Computed values

crystal & space group & system & functional & remark & result \\
\hline
Σ31 (651)[-111] symmetric tilt grain boundary in fcc Cu & - & - & RPBE & not checked against measurements & work of separation 2.08 J m-2 \\
amorphous SiO2 with 4.1 OH per nm² & - & reaction O-[C3H9Si]* + MoO2Br2 → O-MoOBr2(O[C3H9Si])* at a full inhibitor layer of (dimethylamino)trimethylsilane (bound by SiMe3(NMe2) + H* → SiC3H9* + C2H7N; 2.8 per nm²), 1.45 nm² cell, gas at 10 Pa & transition-state theory on optB88-vdW//r²SCAN+rVV10 & not checked against measurements; one patch of a glass that a learned potential made; the product can fall back, so it assumes a further step that takes 1 s; the slab has a lower form; with estimated vibrations & log10 of net reaction events per site per second at 250 °C, disregarding competing reactions -12.1; log10 of net reaction events per site per second at 400 °C, disregarding competing reactions -12.0; log10 of net reaction events per site per second at 550 °C, disregarding competing reactions -12.5 \\
In3AlAs4 & P-43m, #215 & Ti at an interstitial site, atomically ordered alloy & HSE06 & a lower state may be missing; spin-orbit coupling matters here, and is left out; less sure for a partly filled d or f shell; this method missed its lab check & (+2/+3) triple donor level above the valence band 0.44 eV; (+2/+3) triple donor level below the conduction band 0.60 eV; (+1/+2) double donor level above the valence band 0.81 eV; (+1/+2) double donor level below the conduction band 0.23 eV \\
gas-phase reaction between MoOCl4 and BCl3 yielding the addition product Mo(BCl2O)Cl5 & - & - & PBE0-D3(BJ)//ωB97X-D3(BJ) & not checked against measurements & TS enthalpy at 298 K relative to separated reactants (singlet pathway, step 2 of 2) 31.0 kJ mol⁻¹ \\
*SiBr3Cl → *SiBr2Cl + *Br on TaSi2(10-12) (Si-terminated) & - & - & r²SCAN+rVV10//rev-vdW-DF2 & the same calculation in rev-vdW-DF2 missed its lab check & activation energy (Ea) relative to the adsorbed reactant state 0.42 eV; energy of the activated complex relative to the reactant in the gas phase -0.10 eV \\
F-Si(110) surface with each top Si atom singly terminated & - & etch step (*Si)(*SiF)2SiF + H2O(g) → (*Si)(*SiF)SiF(OH) + *SiHF (H2O breaking the Si-Si chain bond), in-plane cell area of 1.25 nm² & r²SCAN+rVV10 & - & length of the new silicon–oxygen bond in the reaction product 1.65 angstrom; length of the new silicon–hydrogen bond in the reaction product 1.51 angstrom \\
lone Cu adatom on two epitaxial Pd monolayers strained to the in-plane lattice of the underlying W(110) & - & - & PBEsol & the same calculation in r2SCAN+rVV10 missed its lab check on metal adatoms; the added element's arrangement is assumed & adatom adsorption energy E_ads (gas-phase atom as zero, negative if bound) -3.588 eV \\
single Ca atom on freestanding 1H-MoS2 monolayer with two adjacent S column vacancies (four S atoms missing) & - & - & rev-vdW-DF2 on r²SCAN+rVV10 geometries & the same calculation in r2SCAN+rVV10 missed its lab check & saddle-point energy for passing through, measured from the free-atom limit 0.01 eV; energy at the top of the pass-through path measured from the adatom state on the pristine monolayer 1.36 eV \\
SiH4 on clean CoSi2(111) with a Si-Co-Si trilayer termination & - & molecular adsorbate, areal density 0.91 nm⁻² & r²SCAN+rVV10 & at best metastable, as a reacted form is lower in r2SCAN+rVV10 & q_ads (Bader, net) -0.02 e; work function shift upon adsorption -0.04 eV \\
InGaZnO4 (amorphous, low density, 5.53 g/cm³) & - & O atom (bonded to 1 In and 2 Ga; to 2 In and 1 Ga without the defect; 3.05 Å from the defect) at interstitial H (charge -1; as a hydroxyl; nearest metals In at 2.5 Å, Ga at 2.5 Å, Ga at 2.6 Å, Zn at 2.6 Å and In at 3.1 Å) & r2SCAN & such values missed their lab check; a learned potential made the glass; metals trap two of the electrons, and in HSE06 such forms are almost never as stable as charge +1; includes a lasting rearrangement of the glass & C_Q (e²qQ/h) of ¹⁷O 5.73 MHz; quadrupole asymmetry parameter η 0.26 \\
molybdenum & Im-3m, #229 & Au_Mo at the unstable stacking fault along the 1/2[1-11] slip path on (110) & r2SCAN & not checked against measurements & E_seg at the site nearest the fault plane, negative for binding -1.028 eV; Δγ per 1% of sites (dilute random solution estimate) -52.6 mJ/m² \\
bare α-MoO3(010) & - & ligand transfer O* + NbF5 → O-NbF4* + F*, which hands F to a top Mo atom (originally bonded to 6 O), 1.29 nm² cell & rev-vdW-DF2//r²SCAN+rVV10 & not checked against measurements; a higher saddle may lie on the way; a lower path may exist; the slab may be too thin & activation energy from the adsorbed state 1.04 eV; apparent activation barrier relative to the separated reactants 0.55 eV; reverse activation barrier, Ea,rev 0.36 eV; overall barrier height, max(Ej − Ei) for state j after state i 1.04 eV \\
α-Al2O3 & R-3c & Mg on Al's site next to a vacancy of O, charge 0, spin 1/2, about C1 symmetry, nucleus: Al with 5 O at 1.80 to 1.96 Å, 2.91 Å from the atom with the most spin & HSE06 & the isotropic part lacks core polarization & ²⁷Al principal hyperfine constant Aii (smallest in magnitude) 46.1 MHz; aluminum-27 A-tensor principal value ranked second by magnitude 46.2 MHz; principal ²⁷Al hyperfine coupling of largest magnitude 70.5 MHz \\
amorphous indium-zinc oxide (1:3 In:Zn) & - & Zn atom (neighbours O at 1.98, 2.00, 2.02 and 2.04 Å; H at 1.77 Å; nearest metal Zn at 3.00 Å; 1.77 Å from the defect) at an O vacancy holding two H (charge +1; as two H on metals; the missing O was bonded to 4 Zn; nearest metals Zn at 1.7 Å, Zn at 2.0 Å, Zn at 2.5 Å, Zn at 3.2 Å and Zn at 3.5 Å) & HSE06 on r²SCAN geometries & a learned potential made the glass; the structure isn't a minimum in HSE06; the isotropic part lacks core polarization; this form is never the stable one in HSE06 & a_iso(⁶⁷Zn) -66.1 MHz; zinc-67 principal hyperfine parameter A of smallest magnitude -53.1 MHz; ⁶⁷Zn hyperfine principal value (intermediate in magnitude) -64.0 MHz; ⁶⁷Zn HFC tensor principal value of greatest magnitude -81.4 MHz \\
bare Ru(0001) surface & - & HfCl4 adsorbed on a full inhibitor layer of thiophene (bound by thiophene → C4H4S*; 2.5 per nm²), less one molecule per cell,, lateral cell area 1.57 nm², under 10 Pa of gas & transition-state theory on optB88-vdW//r²SCAN+rVV10 & not checked against measurements; with estimated vibrations & log10 of the equilibrium fractional coverage by the intact molecule at 250 °C, ignoring reactions -0.6 \\
gas-phase dissociative ionization e⁻ + Pt(acac) → Pt⁺ + acac + 2 e⁻ & - & acac: acetylacetonato & r²SCAN-D4//ωB97X-D3(BJ) & not checked against measurements; includes a large, rough spin-orbit shift & thermochemical threshold Eth(0 K) 12.30 eV \\